DFT results

DFT (LDA) run on orthorhombic CoScH₃ (Cmcm, no. 63), neutral vacant scandium site (VSc), 40 atoms per supercell, pure elements as reference (remark: doubtful: it includes the strain energy of another functional's geometry) finished: defect formation enthalpy ΔHf = 4.93 eV
PBEsol+SOC run on cubic MnUBa₂S₆ (Fm3̄m, no. 225) finished: maximum local spin moment = 3.720 μ_B, largest absolute orbital contribution to an atom's magnetic moment = 0.526 μ_B